DFT results

crystal & symmetry & system & method & result \\
\hline
CO2 & C2/c & at 3 GPa & r²SCAN & hole mass (harmonic mean over directions) 2.759 m_e \\
Rb₂AgLaCl₆ & Fm-3m, no. 225 & biaxially strained by +1.5% in the (110) plane & PET-MAD-S 1.6 (machine-learned potential) & energy relative to the unstrained cell 0.727 meV/atom; mean in-plane stress, positive in tension 0.287 GPa \\